Compound, System, Theory, Remark, Result
amorphous InGaZnO4 of low density (5.53 g/cm³), "O atom (bonded to 2 In and 2 Zn; 3.78 Å from the defect) at interstitial H (charge +1; as a hydroxyl; nearest metals Ga at 2.3 Å, In at 2.8 Å, In at 2.9 Å, In at 3.2 Å and In at 3.3 Å)", HSE06 on r²SCAN geometries, such values missed their lab check; a learned potential made the glass, C_Q (e²qQ/h) of ¹⁷O 3.56 MHz
low-density amorphous SiO2, "one triplet O2 molecule, guest in the most stable position of one cell, its centre 3.03 Å from the nearest atom of the empty glass, nearest guest–host pair O–O at 3.07 Å", PBE0-D3(BJ) on r²SCAN+rVV10 geometries, not checked against measurements; the glass is a bond-switching model; the search can miss sites where the gas takes an electron or reacts, "binding energy of the dissolved species in the host (free gas as zero, negative if bound) -0.20 eV"